Simulation summary

When the Ru(tmm)(CO)$_{3}$/HCOOH thermal ALD process for Ru on Ru(10$\bar{1}$1) (doses: 10 Pa for 2 s then 100 Pa for 10 s, with 5 s purges, tmm: trimethylenemethane) is calculated with a mean-field microkinetic model on r2SCAN+rVV10//rev-vdW-DF2 (worse than guessing on published processes) (remark: this model missed its lab check; the model has no sink for the precursor's carbon, so any that stays limits growth; self-limited growth, with solid C favoured), the net growth per cycle of ruthenium at a deposition temperature of 300 °C is 0.57 atoms/nm².